Calculated properties

[DFT-r2SCAN] amorphous InGaZnO4 of low density (5.24 g/cm³), O atom (bonded to 1 In and 2 Zn; 3.70 Å from the defect) at an O vacancy (charge +2; the missing O was bonded to 1 Ga and 3 Zn; nearest metals Zn at 1.8 Å, Ga at 2.0 Å, Zn at 2.8 Å, Zn at 2.8 Å and In at 3.5 Å) (remark: such values missed their lab check; a learned potential made the glass; includes a lasting rearrangement of the glass): ¹⁷O quadrupolar coupling constant C_Q = 5.05 MHz, quadrupole asymmetry parameter η = 0.50